Calculated properties

| crystal | symmetry | system | theory | remark | result |
|---|---|---|---|---|---|
| NaCl-type Al0.83Sc0.17N with Lu substituting 16.7% of the cations | - | cell and ions relaxed to zero stress, single Al32Sc8Lu8N48 SQS cell | r2SCAN+rVV10 | - | ECN of Al 5.7; average length of bonds to Al 2.071 angstrom; ECN of Sc 5.9; average length of bonds to Sc 2.182 angstrom; ECN of Lu 5.9; average length of bonds to Lu 2.237 angstrom |
| MoAl12 | No. 204 | cell and coordinates from the r²SCAN meta-GGA | LAK | - | resistivity–mean free path product, constant-λ approximation 22.0 ×10⁻¹⁶ Ω m² |
| decomposition of chemisorbed or physisorbed SiClI3 to surface-bound SiClI2 and I on Co/Si-terminated CoSi(100) | - | - | harmonic transition-state theory on optB88-vdW//rev-vdW-DF2 | the same calculation in rev-vdW-DF2 missed its lab check on barriers; an adsorbate has partly split | log10(k_1/s⁻¹), forward step, T = 200 °C 11.9; log10(k_1/s⁻¹), forward step, T = 300 °C 12.0; log10(k_1/s⁻¹), forward step, T = 400 °C 12.0 |
| anatase TiO2 supercell of 8 formula units with 1 Ti replaced by Ba and 2 H added interstitially | - | stress-free P1 structure, lowest-energy arrangement identified, parent anatase axes, a ≤ b | LDA | the same calculation in r2SCAN+rVV10 missed its lab check | polar soft-mode frequency ω_SM along a 255 cm-1; polar soft-mode frequency ω_SM along b 251 cm-1; ω_soft (E ∥ c) 275 cm-1; soft-mode fraction of the ionic dielectric constant along a 0.36; proportion of the ionic dielectric response along b arising from the soft phonon 0.44; ratio of the soft-mode dielectric strength to the ionic permittivity along c 0.13 |
| C2H6/γ-TiAl(110) (Al-terminated) | - | - | optB88-vdW//rev-vdW-DF2 | the same calculation in rev-vdW-DF2 missed its lab check | surface binding energy of the adsorbate, E_b (negative if bound) -0.24 eV; E_form using CH4 gas and H2 gas as references 0.48 eV |
| excess Rh atom in non-crystalline HfSiO4 | - | averaged over the lowest-energy site in each cell | r2SCAN+rVV10 on r2SCAN geometries | not checked against measurements; a learned potential made the glass | (3+/2+) level relative to the valence band maximum 0.75 eV; (2+/1+) level relative to the valence band maximum 1.85 eV; (1+/0) level relative to the valence band maximum 2.63 eV; (0/1-) level relative to the valence band maximum 2.96 eV |
| LuAgPb | No. 189 | cell and coordinates from the r²SCAN meta-GGA | r2SCAN + Boltzmann transport with a constant mean free path | this method missed its lab check; the bands' parts of the mean Hall coefficient nearly cancel, so unequal scattering could change even its sign; so anisotropic that a polycrystal's value can lie far from the mean | ordinary R_H at 295 K (H ∥ a, low-field limit, negative if electron-like) -33.3 ×10⁻¹⁰ m³/C; ordinary Hall coefficient R_0 in the low-field limit (T = 295 K, H ∥ c, negative for electrons) 83.5 ×10⁻¹⁰ m³/C; direction-averaged ordinary low-field Hall coefficient R_H at 295 K (negative for electrons) 5.61 ×10⁻¹⁰ m³/C |
| gaseous HCOOMe⁺ | - | doublet, cation of: methyl formate | ωB97X-D3(BJ) | - | highest Hirshfeld atomic spin density on any O atom 0.85; spin population (Hirshfeld) of the CH moiety 0.10 |
| gaseous CClBr3⁺ | - | doublet, rearranged, cation of: tribromochloromethane | ωB97X-D3(BJ) | the ion is at best metastable | zero-point energy E_ZP 0.217 eV; lowest harmonic vibrational frequency 132 cm-1; largest harmonic wavenumber 888 cm-1 |
| ruthenium monosilicide(100) slab | No. 221 | outer planes as cut: Si/Ru/Si/Ru at depths of 0.0/1.5/2.9/4.4 Å | RPBE//rev-vdW-DF2 | not checked against measurements | vacuum work function 5.23 eV |
| (2×2)-O_hcp/Ru(0001) at θ_O = 0.25 | - | surface Ru atom (bonded to O and 9 Ru, and to F of the adsorbate; 1.2 Å below the adsorbate-free surface's top heavy atom; one of 3 alike) beside reacted NF3 (split into FN (on Ru) and 2 × F (on Ru)), adsorption density 0.99 nm⁻² | PBEsol ΔSCF on r2SCAN+rVV10 geometries | its lab check passed, but had no case like this; other products may be lower | E_B(Ru 3d5/2) (E_F = 0, calibrated to one experimental line) 280.23 eV; ruthenium 3d5/2 core-electron binding energy shift (ΔCEBE) from the same level in the substrate 0.24 eV |
| wurtzite AlN with 33.3% Yb on the cation sublattice | - | fully relaxed, one Al32Yb16N48 SQS, uniform switching through the layered hexagonal (P6_3/mmc) structure | r2SCAN | not checked against measurements | polarization switching barrier 188.9 meV per formula unit; ΔE between final and initial polarization states, E_final − E_initial, with dopants kept on their original sites 1.9 meV per formula unit; spontaneous polarisation along c, taken as half the switched charge 107.9 μC/cm² |
| the gas-phase reaction H2O + Si(OCH3)(OSiH3)3 → CH3OH + Si(OH)(OSiH3)3 | - | second reactant: a molecular model of a methoxy group; surface modeled: silica | CCSD(T)//ωB97X-D3(BJ) | not checked against measurements | Δ_rH(298 K) 6.0 kJ mol⁻¹ |
| the gas-phase ion-pair formation e⁻ + GeH3(SMe) → GeH3⁺ + SMe⁻ + e⁻ | - | - | r2SCAN-D4//ωB97X-D3(BJ) | not checked against measurements | thermochemical reaction threshold ΔE(0 K) 9.47 eV |
| gas-phase dissociation ZrCl2(NEt2)⁻ → ZrCl(NEt2) + Cl⁻ | - | - | ωB97M-V//ωB97X-D3(BJ) | not checked against measurements; a ground state's spin is unsure | reaction energy for dissociation at 0 K 2.70 eV |
| MgO | Fm-3m | H on O's site, charge +1, no free-carrier scattering, 1e20 defects/cm³ | r2SCAN + T-matrix and Boltzmann transport | this method missed its lab check on dopants that give free carriers; the defect's scattering is probably a little low | κ_ph at T = 200 K 76.4 W/m·K; κ_ph at T = 400 K 35.7 W/m·K; κ_ph at T = 600 K 22.7 W/m·K |
| β-Si3N4(0001) with 6.0 OH and 6.0 NH per nm², carrying the product of O-H* + MoOF4 → O-MoOF3* + HF | - | reaction MoOF3* + H2 → MoHOF2* + HF, 1.50 nm² cell | r2SCAN+rVV10 | not checked against measurements; the precursor's own reaction is doubtful; the slab has a lower form | E_TS − E_IS, with the adsorbed state as initial state (IS) 1.64 eV; saddle-point energy relative to the isolated reactants 1.54 eV; reaction energy from the separated reactants to the adsorbed products 0.87 eV; energy of the separated products relative to the separated reactants 1.60 eV; net reaction energy with reactants and products at infinite separation and the surface annealed 1.47 eV; product desorption energy 0.74 eV |
| gas-phase EI fragmentation pathway MoF2Cl3 + e⁻ → MoFCl3 + F⁺ + 2e⁻ | - | - | PBE0-D3(BJ)//ωB97X-D3(BJ) | not checked against measurements | thermochemical reaction threshold ΔE(0 K) 20.86 eV |
| cubic zinc-blende GaN with 16.7% of the cations substituted by Zn and 8.33% by Nb | - | cell and ions relaxed to zero stress, single Ga36Zn8Nb4N48 SQS cell | r2SCAN+rVV10 | not checked against measurements | relative energy (wurtzite phase = 0) 61.1 meV per formula unit |
| parallel-plate capacitor of wurtzite-type Al0.67Sc0.33N(0001) with both Ta(110) plates grounded | - | 8 cation planes thick, ordered alloy with zigzag chains of the rarer cation, bcc Ta strained to fit the film, single domain, planes counted from the interface that the polarization points away from | r2SCAN+rVV10 | not checked against measurements; the electrode is strained by up to 5.2%; an interface reacted | local density of states at the Fermi energy in cation plane 7 0.011 per eV per cation; local density of states at the Fermi energy in cation plane 8 0.055 per eV per cation |
| borophosphosilicate glass (BPSG) with 3 B and 2 P atoms per 14 Si atoms (Si28B6P4O75 cell) | - | reaction P=O + H2O → P(OH)-OH of one molecule with one P=O bond, at one 1.45 Å bond picked as typical, with the attacked P bonded to O at 1.45, O at 1.57, O at 1.57 and O at 1.58 Å, and the double bond's O to P at 1.45 Å, the 1st of 2 such | PBE0-D3(BJ) on r2SCAN+rVV10 geometries | barely checked against measurements; the glass is a bond-switching model; probably about 0.2 eV too low, to judge by coupled cluster on molecules | energy of the activated complex relative to the free gas and the bare glass 1.03 eV |
| crystal-to-vapor transition 1/2 Nb2Br10 → NbBr5 | - | crystal of discrete molecules packed in P-1, 1 f.u. in the primitive cell | PBE0-D4//rev-vdW-DF2 | the same calculation in rev-vdW-DF2 missed its lab check on differences between like compounds | sublimation energy excluding zero-point and thermal contributions 99.0 kJ mol⁻¹; molar sublimation enthalpy Δ_subH_m(298 K) 94.2 kJ mol⁻¹ |
| an extra Sc atom in amorphous Al2O3 | - | charge +1, mean over cells' lowest sites | r2SCAN | a learned potential made the glass; charge or spin leaves the guest in some cells | Q_B(Sc) 2.06 e; total magnetisation 0 μ_B |
| isolated slab with 6 metal-atom layers built from bulk Fm-3m ZrO2 in the (100) orientation | - | pristine surface, fixed symmetry | HSE06 on r2SCAN+rVV10 geometries | this method missed its lab check; keeps its phase only while its symmetry is held; the k-mesh can miss a band edge | ionisation energy I from bulk E_v (mean of top and bottom faces) 8.64 eV |
| Mg at the Σ17 (410)[001] symmetric tilt grain boundary in fcc Cu | - | one solute atom per 0.79 nm² | r2SCAN | only its sign was checked against measurements | Rice-Wang embrittlement energy per solute atom, signed negative for embrittlers and positive for cohesion enhancers, solute not redistributed after cleavage 0.18 eV; work of separation with solute minus that without, per area (solute not moved to another surface site after cleavage) 0.04 J m⁻² |
| otherwise clean Si(001)-2×1, with one As atom as the first atom's partner in its dimer | - | reaction Cl* + H* → HCl(g) (recombinative desorption) at neighbouring atoms of two dimers in one row (Si-Cl and Si-H), 2.36 nm² cell | rev-vdW-DF2//r2SCAN+rVV10 | not checked against measurements | reaction energy to the separated products 2.74 eV; reaction energy with products still adsorbed 2.77 eV; E_des of the gaseous product -0.03 eV |
| Ti at the coincidence interface of Cu(001) with TiN(001) | - | substituting on the most open Cu site, one solute atom per 0.83 nm², matched at 13:9 surface cells, rotated by 33.7°, TiN strained by 1.5% and 1.5% | r2SCAN | not checked against measurements; an idealized interface, with no sites tried inside the TiN | impurity segregation energy with respect to the substitutional position in bulk Cu (negative = attractive) -0.81 eV |
| gas-phase ligand exchange CoCp(CO)2 + AlH3 → CoH(CO)2 + AlH2Cp | - | - | collision-limit rate theory on ωB97M-V//ωB97X-D3(BJ) | not checked against measurements; no saddle was found, and the real rate may be far lower; one step's saddle wasn't found in DFT; needs a change of spin, so may be far slower | log₁₀ k_∞ at 100 °C (upper limit, triplet PES, k_∞ in cm³ molec⁻¹ s⁻¹) -21.8; log₁₀ k_∞ at 200 °C (upper limit, triplet PES, k_∞ in cm³ molec⁻¹ s⁻¹) -18.4; log₁₀ k_∞ at 300 °C (upper limit, triplet PES, k_∞ in cm³ molec⁻¹ s⁻¹) -16.1; log₁₀ k_∞ at 400 °C (upper limit, triplet PES, k_∞ in cm³ molec⁻¹ s⁻¹) -14.5 |
| amorphous HfO2 surface with an OH density of 6.7 nm⁻² | - | reaction tBuCOOH → O2CtBu* + H* (by O-H scission; tBuCOOH = pivalic acid), 1.19 nm² supercell | ωB97M-V//r2SCAN+rVV10 | not checked against measurements; one patch of a glass that a learned potential made; other bonds change too | reaction energy from the separated reactants to the adsorbed products -1.74 eV |
| InGaZnO4 in the amorphous state | - | O atom (bonded to 2 In, 1 Ga and 1 Zn; 2.97 Å from the defect) at an O vacancy holding one H (charge -1; as H on metal; the missing O was bonded to 3 In and 1 Zn; nearest metals Zn at 1.7 Å, In at 2.0 Å, In at 2.3 Å, In at 2.3 Å and Zn at 3.0 Å) | r2SCAN | not checked against measurements; a learned potential made the glass; it may ionize in a larger cell; metals trap two of the electrons, and in HSE06 such forms are almost never as stable as charge +1; without the cell's charged background, about 0.2 eV higher per unit of positive charge; with the core hole its sign may differ | initial-state O 1s core-level shift (CLS) from the mean O binding energy in the defect-free film 0.01 eV; O 1s binding energy shift in the initial-state approximation, relative to the same atom without the defect -0.06 eV |
| hydroxylated wurtzite ZnO(0001), with 5.6 bridging OH per nm² | - | surface Zn atom (bonded to 3 O, and to O of the adsorbate; 1.3 Å below the adsorbate-free surface's top heavy atom) beside reacted acetic acid (split into C2H3O2 (on Zn) and H (on O)), coverage 0.92 per nm² | r2SCAN ΔSCF on r2SCAN+rVV10 geometries | the slab has an unscreened polarization field; other products may be lower | final-state component of the Zn 2p3/2 CLS (referenced to the substrate line) 0.15 eV |
| interstitial H in amorphous Ga2O3 | - | 180-atom sample no. 6 | DD-PBE0 | a learned potential made the glass; not checked against measurements | charge transition level ε(+1/-1) below the CBM using the lowest-energy site of each charge state (-1 state restricted to the hydride) 0.11 eV; E_c − E(+1/-1), lowest-energy site for each charge state 0.34 eV |